DFT results

With r2SCAN+rVV10, we obtain for Sr2Sn4Te5S [C2/m] (remark: doubtful: it includes the strain energy of another functional's geometry) a formation enthalpy of -0.87 eV/atom.
With r2SCAN+rVV10, we obtain for HfTa2S4Se2 [P-3m1] a formation enthalpy of -1.33 eV/atom.
Calculations on Mg3Zn3S4Te2 [P3m1] with DFT-r2SCAN yield a formation enthalpy of -1.02 eV/atom.
Calculations on Cd2Hg3STe4 [Cm] with DFT (LDA) yield a formation enthalpy of -0.20 eV/atom.
Calculations on Mg3Y2La [P4/mmm] with rMS-RPBEl yield a formation enthalpy of -0.11 eV/atom.
With MS-B86bl, we obtain for In6PAs5 [C222] (remark: doubtful: it includes the strain energy of another functional's geometry) a formation enthalpy of -0.23 eV/atom.
Calculations on BeH2 [I-42d] with DFT-HSE06 yield a formation enthalpy of -0.08 eV/atom. Experiment gives BeH2 (amorphous) a formation enthalpy of -19 kJ/mol, or -0.0656 eV/atom.
Calculations on tetragonal CaWO4 with DFT (LDA) yield a formation enthalpy of -2.97 eV/atom. When CaWO4 (I41/a) is measured, the formation enthalpy is -1645.2 kJ/mol, or -2.8418 eV/atom (single crystal, 298 K).
Calculations on Ru2RhAl3 [Cmmm] with DFT-PBEsol yield a formation enthalpy of -0.81 eV/atom.
Calculations on V2CuC [R3m] with DFT-HSE06 yield a formation enthalpy of -0.28 eV/atom.
Calculations on Ba6S5 [C2/m] with optB88-vdW (remark: doubtful: it includes the strain energy of another functional's geometry) yield a formation enthalpy of -2.13 eV/atom.
Calculations on Ta5NbN6 [P-62m] with DFT-r2SCAN yield a formation enthalpy of -1.26 eV/atom.
With r2SCAN+D3(BJ)-ATM, we obtain for Pt4Au [R-3m] a formation enthalpy of 0.02 eV/atom.
Calculations on LiBC4P4 [P-43m] with DFT-HSE06 yield a formation enthalpy of 0.84 eV/atom.
Calculations on Ca3Al4Ga2 [P-62m] with DFT-r2SCAN yield a formation enthalpy of -0.40 eV/atom.
Calculations on γ-MgH2 [Pbcn] (started as Pbcn) with DFT-r2SCAN yield a formation enthalpy of -0.27 eV/atom. Experiment gives MgH2 (P42/mnm) a formation enthalpy of -75.3 kJ/mol (298.15 K).
With DFT-r2SCAN, we obtain for LiSrSb [P63/mmc] a formation enthalpy of -1.14 eV/atom.
Calculations on CdPb4Te5 [I4/mmm] with revTPSS (remark: doubtful: it includes the strain energy of another functional's geometry) yield a formation enthalpy of -0.35 eV/atom.
Calculations on Cu3ZnO4 [P-43m] with MS-B86bl yield a formation enthalpy of -0.48 eV/atom.
With rVV10, we obtain for Ba3Sb2S4Te2 [R-3m] a formation enthalpy of -1.33 eV/atom.
Calculations on Ag2WS4 [I-42m] with BEEF-vdW (remark: doubtful: it relaxed to a cell whose proportions differ from the given one's by over 8%) yield a formation enthalpy of -0.36 eV/atom.
With DFT-PBEsol, we obtain for Li4CuNCl2 [Immm] a formation enthalpy of -1.08 eV/atom.
With PET-MAD-S 1.6 (machine-learned potential), we obtain for BaAgBr6 [R-3m] a formation enthalpy of -1.10 eV/atom.
With DFT-r2SCAN, we obtain for Sr2CaPbTe4 [P2/m] a formation enthalpy of -1.61 eV/atom.